Simulation summary

CCSD(T)//ωB97M-V run on gas-phase reaction BMe2(nPr) → BHMe2 + propene (remark: the same calculation in ωB97M-V missed its lab check) finished: ΔH‡_298K for a single step = 131.4 kJ/mol
ωB97M-V//r2SCAN+rVV10 run on MoCl5 adsorbed on amorphous Al2O3 with 7.2 OH per nm², coverage 0.90 per nm², intact (remark: not checked against measurements; one small patch, and a learned potential made the glass; the surface is metastable, as it has a lower form) finished: Ead (negative values indicate attraction to the surface) = -1.97 eV
ωB97M-V//ωB97X-D3(BJ) run on gas-phase dissociation Zr(NEtMe)3⁻ → Zr(NEtMe)2 + NEtMe⁻ (remark: not checked against measurements; a ground state's spin is unsure; spin-contaminated; more diffuse functions might bind the anion more) finished: energy change on dissociation at 0 K = 3.33 eV
ωB97M(2) with measured sublimation enthalpies run on reaction Ir(acac)(CO)2(g) + 9/2 O2(g) → Ir(s) + 6 CO2(g) + CO(g) + 7/2 H2(g), acac: acetylacetonate (remark: the same calculation in ωB97M-V missed its lab check) finished: heat of reaction at 298 K (ΔH) = -17.75 eV
optB88-vdW//r2SCAN+rVV10 run on W (110), bare, reaction WCl5 → WCl4* + Cl* at a full inhibitor layer of acetic acid (bound by AcOH → C2H3O2* + ½ H2; 7.4 per nm²), less one molecule per cell,, in-plane cell area 1.48 nm² (remark: not checked against measurements; the adsorbed precursor is ionized, so this holds only at about one per cell; the inhibitors move aside, over an unknown barrier) finished: activation energy Ea referenced to the adsorbed state = 2.06 eV
optB88-vdW//r2SCAN+rVV10 run on a-Si3N4 with 4.3 NH2/nm² and 4.3 NH/nm², reaction N-H* + MoO2Br2 → N-MoO2Br* + HBr at a full inhibitor layer of acetylacetone (enol) (bound by Hacac + NH2* → C5H7O2* + NH3; 3.4 per nm²), in-plane cell area 1.16 nm² (remark: not checked against measurements; its edge-sharing tetrahedra may be unusually reactive; one patch of a glass that a learned potential made; other bonds change too; the separated products may be too high; the slab has a lower form) finished: reaction energy from the separated reactants to the separated products = 0.89 eV
PBEsol + harmonic transition-state theory on rescaled r2SCAN geometries and vibrations run on tantalum(III) nitride [P-6m2], C(i) migration, at rest C takes a site of N and pushes that atom out, in the fastest direction, within the (001) plane, under 1 bar each of CH4 and H2, as if the solution stayed dilute and no compound formed (remark: not checked against measurements; a lower path may have been missed) finished: log10 P (permeability in atoms/m/s, T = 100 °C) = -93.9, log10 P (permeability in atoms/m/s, T = 400 °C) = -39.5, log10 P (permeability in atoms/m/s, T = 800 °C) = -14.1
HSE06 run on wurtzite cadmium(II) selenide [P6_3mc], W interstitial defect (remark: this charge state isn't settled) finished: shortest W–Se separation, defect charge +3 = 2.70 Å, shortest W–Se separation, defect charge +2 = 2.68 Å
r2SCAN run on low-density a-InGaZnO4 model with ρ = 5.24 g·cm⁻³, Ga atom (bonded to 4 O; 3.47 Å from the defect) at an O vacancy holding one H (charge +1; as H on metal; the missing O was bonded to 2 Ga and 1 Zn; nearest metals Ga at 1.9 Å, Zn at 2.7 Å, Ga at 3.1 Å, Zn at 3.2 Å and Ga at 3.3 Å) (remark: not checked against measurements; a learned potential made the glass; without the cell's charged background, about 0.2 eV higher per unit of positive charge; with the core hole its sign may differ) finished: Ga 1s binding energy shift in the initial-state approximation, relative to the Ga mean in the pristine film = -0.07 eV, change in the atom's initial-state Ga 1s binding energy on introducing the defect = 0.10 eV
transition-state theory with Eckart tunneling on PBE0-D3(BJ)//ωB97X-D3(BJ) run on bimolecular gas-phase exchange WOCl4 + SiH(CH3)3 → WH(O)Cl3 + SiCl(CH3)3 (remark: not checked against measurements) finished: common logarithm of the high-pressure limiting rate coefficient in cm³ molecule⁻¹ s⁻¹ at 100 °C = -21.6, common logarithm of the high-pressure limiting rate coefficient in cm³ molecule⁻¹ s⁻¹ at 200 °C = -20.2, common logarithm of the high-pressure limiting rate coefficient in cm³ molecule⁻¹ s⁻¹ at 300 °C = -19.3, common logarithm of the high-pressure limiting rate coefficient in cm³ molecule⁻¹ s⁻¹ at 400 °C = -18.6
LAK ΔSCF on r2SCAN geometries run on amorphous ternary oxide containing indium and zinc in a mole ratio of 5 to 1, Zn atom (neighbours O at 1.97, 1.97 and 2.03 Å; H at 1.65 Å; nearest metal In at 2.93 Å; 1.65 Å from the defect) at interstitial H (charge -1; as H on metal; nearest metals Zn at 1.6 Å, In at 1.9 Å, In at 2.9 Å, Zn at 3.1 Å and In at 3.5 Å) (remark: not checked against measurements; a learned potential made the glass; usually not the lowest form at this charge; without the cell's charged background, about 0.2 eV higher per unit of positive charge) finished: Zn 2p core-level binding energy shift relative to the Zn average in the defect-free film = 0.10 eV
LAK on r2SCAN geometries run on non-crystalline In–Ga–Zn oxide with [In]:[Ga]:[Zn] = 3:1:1, Zn atom (bonded to 5 O; 3.86 Å from the defect) at an O vacancy (charge 0; the missing O was bonded to 3 In and 1 Ga; nearest metals In at 1.7 Å, Ga at 1.7 Å, In at 2.6 Å, In at 2.8 Å and In at 3.5 Å) (remark: such values missed their lab check; a learned potential made the glass) finished: ⁶⁷Zn quadrupole coupling constant (C_Q) = -25.1 MHz
ωB97X-D3(BJ) run on gaseous ZnCl(dmae), name: chloro(2-dimethylaminoethoxo)zinc finished: zero-point energy EZP = 4.006 eV
r2SCAN+rVV10 run on bare germanium (001) wafer surface, 2×1 reconstructed, reaction SiH3CH3(g) → SiH2CH3* + H* (dissociative adsorption) at neighbouring atoms of two dimers in one row (bare Ge and bare Ge), in-plane supercell area 2.56 nm² (remark: not checked against measurements) finished: adsorption energy prior to reaction, negative for binding = -0.48 eV, energy of the product relative to the separated reactants = -1.44 eV
HSE06 run on baddeleyite (zirconium(IV) oxide), native Zr interstitial, charge -1, spin 1/2, about C1 symmetry, nucleus: Zr with 7 O at 2.14 to 2.31 Å and 1 Zr at 2.67 Å, with the most spin finished: local spin population from Voronoi analysis = 0.305 electrons, net s-electron spin within the atom's projector augmented-wave sphere = 0.030 electrons, p-orbital spin population in the atom's PAW sphere = 0.004 electrons, integrated d spin density inside the atomic PAW sphere = 0.207 electrons, f-electron spin density integrated over the atomic PAW sphere = 0.001 electrons
rev-vdW-DF2//r2SCAN+rVV10 run on geminal-silanol-terminated α-quartz SiO2(0001) (9.7 OH nm⁻²), etch step (*O)SiF3 + PF5(g) → *OPF4 + SiF4(g) (PF5 breaking the last Si-O back bond; once the site has reacted with 1 HF), A_cell = 1.44 nm² (remark: not checked against measurements; includes a rearrangement after desorption; other bonds change too) finished: energy required to desorb the volatile reaction product = -2.15 eV
a collision-limit estimate on r2SCAN-D4//PBE0-D3(BJ) run on gas-phase reaction InF3(C2H4) → InF3 + C2H4 (remark: not checked against measurements) finished: log10 of the upper limit to the high-pressure-limit rate constant (s⁻¹) at 200 °C = 7.6, log10 of the upper limit to the high-pressure-limit rate constant (s⁻¹) at 300 °C = 9.0, log10 of the upper limit to the high-pressure-limit rate constant (s⁻¹) at 400 °C = 10.0
B2GP-PLYP-D3(BJ)//ωB97X-D3(BJ) run on In(NH2)⁺ + NH2⁻ channel in the electron-impact ion-pair dissociation of gas-phase In(NH2)2 (remark: not checked against measurements) finished: 0 K thermochemical threshold energy = 8.34 eV
r2SCAN+rVV10//rev-vdW-DF2 run on surface decomposition of CHCHNH* to CHCHN* + H* on the Si termination of NiSi2(111) (remark: not checked against measurements) finished: energy change of the surface reaction, each species adsorbed on its own = 0.58 eV
LAK on r2SCAN geometries run on non-crystalline In–Ga–Zn oxide with [In]:[Ga]:[Zn] = 3:1:2, Zn atom (bonded to 5 O; 2.51 Å from the defect) at interstitial H (charge -1; as a hydroxyl; nearest metals Zn at 2.4 Å, Zn at 2.4 Å, Zn at 2.5 Å, In at 2.8 Å and In at 2.9 Å) (remark: such values missed their lab check; a learned potential made the glass; metals trap two of the electrons, and in HSE06 such forms are almost never as stable as charge +1) finished: ⁶⁷Zn quadrupole coupling constant (C_Q) = 17.1 MHz
CCSD(T)//ωB97X-D3(BJ) run on gas-phase dissociative electron attachment e⁻ + NEtMe → CH3CH2NCH2 + H⁻, parent molecule: ethylmethylaminyl radical (remark: not checked against measurements) finished: 0 K thermochemical threshold energy = 0.68 eV
LAK on r2SCAN geometries run on Ga2O3 in the amorphous phase, O atom (bonded to 3 Ga; 3.17 Å from the defect) at an O vacancy holding two H (charge +2; as one H on metal and a hydroxyl; the missing O was bonded to 3 Ga; nearest metals Ga at 1.8 Å, Ga at 1.9 Å, Ga at 2.2 Å, Ga at 2.8 Å and Ga at 2.9 Å) (remark: such values missed their lab check; a learned potential made the glass; the sign means little, as η is near 1) finished: oxygen-17 quadrupolar coupling C_Q = 5.16 MHz
LAK on r2SCAN geometries run on non-crystalline In–Ga–Zn oxide with [In]:[Ga]:[Zn] = 1:2:1, O atom (neighbours Ga at 1.86 Å (which has 3 O), Ga at 1.97 Å (5 O), In at 2.13 Å (5 O); 2.78 Å from the defect) at an O vacancy (charge +1; the missing O was bonded to 2 Ga and 1 Zn; nearest metals Zn at 1.8 Å, Ga at 1.8 Å, Ga at 2.9 Å, Ga at 3.2 Å and Ga at 3.2 Å) (remark: a learned potential made the glass; this form is never the stable one in HSE06) finished: s-channel spin population in the atom's projector augmented-wave sphere = 0.004 electrons, p-orbital spin population in the atom's PAW sphere = 0.043 electrons
PW6B95-D3(BJ)//ωB97X-D3(BJ) run on prereaction complex for the ligand exchange CuCl(g) + Si2H6(g) → CuH(g) + SiH3SiH2Cl(g), spin singlet (remark: not checked against measurements) finished: enthalpy relative to the separated reactants at 298 K = -106.4 kJ/mol